DFT results

interstitial H in amorphous In-Ga-Zn oxide (In:Ga:Zn = 1:1:2) / HSE06 (relaxed in HSE06) (remark: a learned potential made the glass; probably too shallow; leaves out levels buried in the valence band) / standard deviation across sites of the occupied Kohn–Sham hydrogen level, in the -1 charge state 0.22 eV
H at an interstitial site in amorphous In-Zn oxide (In:Zn = 2:1 at. ratio) / HSE06 (relaxed in HSE06) (remark: a learned potential made the glass; probably too shallow; leaves out levels buried in the valence band; some of its traps are shallow in r2SCAN, and may ionise in a larger cell) / standard deviation across sites of the occupied Kohn–Sham hydrogen level, in the -1 charge state 0.22 eV